| crystal | space group | system | method | remark | result |
|---|---|---|---|---|---|
| CoSi | P213 | randomly placed Co vacancies, 6.2 per 100 lattice sites, or 12% of the Co sites | DFT (PBEsol) | - | RMS atomic displacement from lattice sites 0.05 angstrom; largest principal strain against the perfect crystal at equal volume (in any cell, uncertain by up to 2 points) 0.2 % |
| p(2×2) asymmetric-dimer reconstruction of bare Ge(100) | - | etch step NF3(g) → F (on 1 Ge) + NF2 (on 1 Ge) (NF3 breaking its N-F bond), 1.28 nm² surface cell | RPBE//r2SCAN+rVV10 | not checked against measurements | E_ads before reaction (negative = bound) 0.18 eV; ΔE from the separated reactants to the product -2.49 eV |
| one extra La atom in phosphosilicate glass whose P:Si atomic ratio is 1:8 | - | mean over the most stable site of each cell | r2SCAN+rVV10 on r2SCAN geometries | not checked against measurements; the glass is a bond-switching model | transition level (+/3+) above Ev 2.01 eV; donor level (0/+) above Ev 4.04 eV |
| neutral S atom interacting with a neutral Mn atom in vacuum | - | state: lowest found, energy reference: free atoms | scalar-relativistic CCSD(T) | not checked against measurements | E_int at R = 1.8 Å -1.619 eV |
| the gas-phase dissociative ionization e⁻ + RuF3 → RuF2⁺ + F + 2 e⁻ | - | - | CCSD(T)//ωB97X-D3(BJ) | not checked against measurements | thermochemical reaction threshold ΔE(0 K) 13.60 eV |
| diamond (carbon) | - | (V_C + H_i) complex, charge -1, spin 1, about C3v symmetry, nucleus: C with 4 C at 1.50 to 1.55 Å, 1.5 Å from the atom with the most spin, mean of 6 alike | DD-PBE0 on HSE06 geometries | - | A_iso(¹³C) -5.94 MHz; dipolar part of the ¹³C hyperfine interaction, (A∥ − A_iso)/2 1.09 MHz; Voronoi atomic spin population ρ 0.005 electrons |
| neutral Fe atom interacting with a neutral Tc atom in vacuum | - | state: lowest found, energy reference: free atoms | scalar-relativistic LDA | not checked against measurements | E_int at R = 2 Å -3.842 eV |
| the aqueous cleavage of the Mo-O bond of MoO2(OH)-OMoO2OH (a cluster model of MoO3) by H2SO4 | - | 3 further explicit waters, etchant at 1 mol/L, its parts already together, a path on which the metal first binds the new group | ωB97M-V/SMD//B3LYP-D4 | this method missed its lab check; rough, as its top isn't a saddle; the metal has fewer neighbors than in many solids, so may react far more easily than its film; the metal may hold too few waters; ωB97M-V's barriers on metals are below measured ones; forms with a further bridge, which can be much lower, were left out | Gibbs free energy of activation ΔG‡ at 25 °C for the greatest climb from the reactants or any previously reached minimum 50.1 kJ mol⁻¹; log10 of the reaction rate per bond in 1/s from the Eyring equation at 25 °C with the preassociated etchant complex at 1 M 4.0 |
| the transition state of the gas-phase reaction Si(CH3)3(N(CH3)2) + cyclo[OSiH2OSiH2OSiH2OSiH2] → Si(CH3)3(OSiH2OSiH2OSiH2OSiH2N(CH3)2) | - | singlet path; second reactant: a molecular model of a siloxane ring of four Si; surface modeled: silica | ωB97X-D3(BJ) | - | absolute value of the imaginary frequency 100 cm^-1; Hirshfeld partial charge summed over the first reactant's atoms 0.21 e |
| amorphous oxide of In and Ga in the atomic ratio 3:1 | - | In atom (with a share of the trapped electrons; neighbours O at 2.09, 2.26, 2.29 and 2.35 Å; nearest metal Ga at 2.75 Å; 3.53 Å from the defect) at interstitial H (charge -1; as a hydroxyl; nearest metals In at 2.6 Å, Ga at 2.8 Å, Ga at 2.8 Å, In at 2.9 Å and Ga at 3.0 Å) | LAK on r2SCAN geometries | such values missed their lab check, which had only other elements; a learned potential made the glass; it may ionize in a larger cell; metals trap two of the electrons, and in HSE06 such forms are almost never as stable as charge +1; the sign means little, as η is near 1 | quadrupole coupling constant C_Q of ¹¹⁵In -309 MHz; electric field gradient asymmetry parameter 0.84 |
| fluorine-on-oxygen substitutional defect in amorphous indium-gallium-zinc oxide (In:Ga:Zn molar ratio of 5:1:3) | - | at an O site originally bonded to In at 2.07 Å, Zn at 2.15 Å, In at 2.23 Å, In at 2.34 Å, Fermi level at the conduction band minimum, against ½F2 and ½O2 | DD-PBE0 | a learned potential made the glass; not checked against measurements; one site in one model; may include the glass's own relaxation; includes a lasting rearrangement of the glass | E^f (q = -1) 0.00 eV |
| O at an interstitial site in amorphous In-Ga-Zn oxide (In:Ga:Zn = 1:4:1 at. ratio) | - | at a site where it rests at charge 0 as a peroxide ion, with O bonded to Ga at 2.03 Å, Ga at 2.10 Å, and O bonded to Zn at 2.03 Å, In at 2.17 Å, In at 2.25 Å, Fermi level at the conduction band minimum, against ½O2 | DD-PBE0 | a learned potential made the glass; not checked against measurements, and a related check on crystals missed; a single hole may be bound too weakly; one site in one model | E^f (q = -1) -0.72 eV |